BEEF-vdW + harmonic transition-state theory on rescaled rev-vdW-DF2 geometries and vibrations predicts that outward diffusion of C at the ferromagnetic Co(0001) surface (carbon at 2.1 atoms/nm², resurfacing from the most favorable site at most 2.15 Å deep to the most favorable surface site) (remark: the same calculation in rev-vdW-DF2 missed its lab check) has a common logarithm of the first-order rate constant (s⁻¹) at 200 °C of 2.5, a common logarithm of the first-order rate constant (s⁻¹) at 300 °C of 4.3 and a common logarithm of the first-order rate constant (s⁻¹) at 400 °C of 5.6.

transition-state theory on r²SCAN+rVV10 gives the reaction Ti-O + CH3OH → Ti-OCH3 + H-O of one molecule with one Ti-O bond in a-TiO₂ (local geometry of one site selected for a low transition state: Ti–O 1.84 Å, Ti–O–Ti 101°, 6 O nearest neighbours at the attacked Ti, 2 Ti at the leaving O) (remark: not checked against measurements; a learned potential made the glass; other bonds change too; the search is unsure in glasses with a metal; no tunnelling or back reaction) a log₁₀ k (k in s⁻¹, from the reactant complex, 400 °C) of 10.9 and a log₁₀ k (k in s⁻¹, from the reactant complex, 900 °C) of 11.8.

rev-vdW-DF2 + harmonic transition-state theory predicts that out-diffusion of sulfur at the (100) face of rhodium (1.7 S atoms/nm² coverage, out of the favoured site 2.15 to 4.3 Å below the surface into the favoured surface site) (remark: not checked against measurements; the saddle leads to a state with a displaced host atom) has a common logarithm of the first-order rate constant (s⁻¹) at 200 °C of 10.5, a common logarithm of the first-order rate constant (s⁻¹) at 300 °C of 11.0 and a common logarithm of the first-order rate constant (s⁻¹) at 400 °C of 11.3.

RPBE + harmonic transition-state theory on rescaled rev-vdW-DF2 geometries and vibrations predicts that inward diffusion of O on N-terminated ε-TaN (10-11) (adsorbed oxygen at 9.5 atoms per nm² (8 per cell), only the most loosely bound atom below the surface, moving from its most favorable site at most 2.15 Å deep to the most favorable one between 2.15 and 4.3 Å deep) (remark: not checked against measurements; the layer reconstructs the surface, and other reconstructions may be lower; a whole plane shifted sideways, so it may depend on the slab's size; the saddle leads to a state with a displaced host atom) has a common logarithm of the first-order rate constant (s⁻¹) at 200 °C of -10.7, a common logarithm of the first-order rate constant (s⁻¹) at 300 °C of -6.6 and a common logarithm of the first-order rate constant (s⁻¹) at 400 °C of -3.7.

transition-state theory on r²SCAN+rVV10 gives the reaction Si-Si + HBr → Si-Br + H-Si of one molecule with one Si-Si bond in amorphous SiOₓ with x = 1.75 (modelled as Si40O70) (at one 2.32 Å bond picked for a low transition state, with the attacked Si bonded to 3 O and 1 Si, and the leaving Si to 3 O and 1 Si at angles of 104°, 114° and 115° to the bond) (remark: not checked against measurements; the glass is a bond-switching model; other bonds change too; may be several orders of magnitude too high; no tunnelling or back reaction) a log₁₀ k (k in s⁻¹, from the reactant complex, 25 °C) of -7.5 and a reaction rate per bond at 25 °C in equilibrium with a gas reservoir at 1 bar (log10 of the value in s⁻¹) of -8.1.

transition-state theory on r²SCAN+rVV10 predicts that the reaction Ga-O + H2O → Ga-OH + H-O of one molecule with one Ga-O bond in a-InGaZnO₄ (at a typical 1.87 Å Ga–O bond (attacked Ga with CN = 5 to O, leaving O bound to 1 Ga + 2 Zn + 1 In, angles 103°, 106° and 131° to the bond)) (remark: not checked against measurements; a learned potential made the glass; other bonds change too; may be several orders of magnitude too high; the search is unsure in glasses with a metal; includes the molecule's move from another atom, where it may react more easily; rough, as the saddle's unstable mode wasn't resolved; the attacked bond doesn't fully break; no tunnelling or back reaction) has a log₁₀ k (k in s⁻¹, from the reactant complex, 25 °C) of -7.9.

rev-vdW-DF2 + harmonic transition-state theory gives in-diffusion of N at Mo/Si-terminated tetragonal MoSi₂(110) (5 N adatoms per cell (9.3 per nm²), the least tightly bound one going from its lowest-energy adsorbed state to its lowest-energy absorbed state up to 2.15 Å deep, the rest staying on the surface) (remark: not checked against measurements; the layer reconstructs the surface, and other reconstructions may be lower; metastable, as a structure with another adatom moved lies lower; a whole plane shifted sideways, so it may depend on the slab's size) a common logarithm of the first-order rate constant (s⁻¹) at 200 °C of 2.8, a common logarithm of the first-order rate constant (s⁻¹) at 300 °C of 4.6 and a common logarithm of the first-order rate constant (s⁻¹) at 400 °C of 5.9.

transition-state theory on r²SCAN+rVV10 gives the reaction Zn-O + H2 → Zn-H + H-O of one molecule with one Zn-O bond in a-ZnSnO₃ (for a single typical 1.99 Å bond, target Zn 4-fold coordinated by O, leaving O 4-fold by Zn at 90°, 109° and 113° to the bond) (remark: not checked against measurements; a learned potential made the glass; other bonds change too; the search is unsure in glasses with a metal; reducing the cations instead may be far more favourable; includes the molecule's move from another atom, where it may react more easily; a higher saddle may lie on the way; no tunnelling or back reaction) a log₁₀ k (k in s⁻¹, from the reactant complex, 400 °C) of 9.7 and a log₁₀ k (k in s⁻¹, from the reactant complex, 900 °C) of 11.2.